Computed values

r²SCAN+rVV10//rev-vdW-DF2 run on SiHCl2 on Si-terminated NbSi2(10-12) with 16.3 F atoms per nm² preadsorbed, cell cross-section 1.53 nm^2 (remark: the same calculation in rev-vdW-DF2 missed its lab check on clean surfaces; the surface itself rearranges; the layer rearranges into a higher form than its reference, and a lower one may exist; an adsorbed state may be short-lived; the layer has a lower arrangement that the search missed; may include a further rebuilding of the surface) finished: formation energy (against HCl(g), SiH4(g) and H2(g)) = -0.68 eV, change in adsorption energy from the clean surface (positive if weaker) = 1.90 eV
r²SCAN+rVV10//rev-vdW-DF2 run on CH2OH on Ru(0001) with 1.3 DMBD nm⁻² preadsorbed, 1.59 nm² cell, dmbd: 2,3-dimethylbutadiene (remark: the same calculation in rev-vdW-DF2 missed its lab check on clean surfaces) finished: formation energy (against CH4(g), H2O(g) and H2(g)) = 0.92 eV
HSE run on O vacancy near the amorphous Al2O3/amorphous SiO2 interface, depth 3.2 Å in a-Al2O3 from interface 2, site with 3 Al bonds, Fermi level at the a-Al2O3 valence-band maximum, referenced to O2 molecules (remark: one site in one model; not converged with the cell's size; an unsure charge correction; a lower structure may be missing; not checked against measurements) finished: formation energy (charge +2) = -1.10 eV
HISS run on O_i near SiO2/4H-SiC on the polar (0001) and (0001̄) faces (model 3), 5.6 Å into the 4H-SiC from interface 1, the Si face, (0001), of 4H-SiC against SiO2, bonded to 1 C + 2 Si at charge +2, bonded to 4 Si at charge -2, Fermi level at the VBM of 4H-SiC, against O2 molecules (remark: one site in one model; a charge may be bound only by the small cell; not checked against measurements) finished: formation energy (charge -1) = 4.84 eV
rev-vdW-DF2 run on CH2CHCH2 adsorbate on Al/Cu-terminated θ-phase CuAl2(101) (remark: this method missed its lab check; the surface itself rearranges) finished: formation energy (against CH4(g) and H2(g)) = 2.65 eV
r²SCAN+rVV10//rev-vdW-DF2 run on Ir(cyclo[CCHCHCHCH]) adsorbed on Al/Ir-terminated IrAl(110) precovered with 4.9 AlCl per nm², 1.02 nm² cell (remark: the same calculation in rev-vdW-DF2 missed its lab check on clean surfaces; the layer rearranges into a higher form than its reference, and a lower one may exist; an adsorbed state may be short-lived) finished: formation energy (against Ir(s), CH4(g) and H2(g)) = 5.68 eV, change in adsorption energy from the clean surface (positive if weaker) = -1.14 eV
optB88-vdW//rev-vdW-DF2 run on CH2CH2I adsorbed on Cl-precovered Ir(111) with 7.8 Cl atoms per nm², cell cross-section 1.03 nm^2 (remark: the same calculation in rev-vdW-DF2 missed its lab check on clean surfaces; the search may have missed a lower arrangement of the layer) finished: formation energy (against CH4(g), HI(g) and H2(g)) = 1.86 eV, change in adsorption energy from the clean surface (positive if weaker) = 1.46 eV
HSE06+D3(BJ) run on vacant O site near the amorphous SiO2/monolayer MoS2 interface, in a-SiO2, 3.2 Å from interface 2, site bonded to 2 Si, EF at the monolayer MoS2 VBM, referenced to molecular O2 (remark: one site in one model; not converged with the cell's size; not checked against measurements) finished: formation energy (charge +2) = 6.95 eV
HSE06+D3(BJ) run on O_S near the interface of monolayer MoS2 capped with amorphous HfO2, 2.1 Å into the monolayer MoS2 from interface 1, at a site bonded to 3 Mo, Fermi level at the VBM of monolayer MoS2, against O2 molecules and orthorhombic S8 (remark: one site in one model; not checked against measurements) finished: formation energy (charge 0) = -0.55 eV
DD-PBE0 run on F interstitial in amorphous In-Ga-Zn-O (In:Ga:Zn = 2:3:1), site where it relaxes to a fluoride ion in charge state -1, F coordinated to two In atoms at 2.12 and 2.17 Å, EF at the CBM, relative to ½F2 (remark: a learned potential made the glass; not checked against measurements; one site in one model; includes a lasting rearrangement of the glass) finished: formation energy (charge -1) = -3.14 eV
RPBE//rev-vdW-DF2 run on cyclo[CCCH2CHCHCHCHCH] adsorbed on Rh(100) (remark: the same calculation in rev-vdW-DF2 missed its lab check) finished: formation energy (against CH4(g) and H2(g)) = 9.97 eV
HSE run on Cl interstitial in amorphous In-Ga-Zn-O (In:Ga:Zn = 5:1:6), at a site where it rests at charge -1 as a chloride ion, with Cl bonded to Zn at 2.42 Å, Ga at 2.63 Å, Zn at 2.79 Å, In at 2.84 Å, Fermi level at the conduction band minimum, against ½Cl2 (remark: a learned potential made the glass; not checked against measurements; one site in one model) finished: formation energy (charge -1) = -0.86 eV